Computed values

crystal, symmetry, theory, result
Y5Co3, "I4/mcm, no. 140", r2SCAN meta-GGA, magnetic ordering temperature in the mean-field approximation 549 K; asymptotic Curie temperature 121 K
Ac3MnAlS7, "P63, no. 173", r2SCAN meta-GGA, magnetic ordering temperature in the mean-field approximation 322 K; asymptotic Curie temperature -325 K; width of the magnon spectrum 34 meV; maximum spin-wave velocity 16 km s⁻¹; magnon velocity (minimum) 0.60 km s⁻¹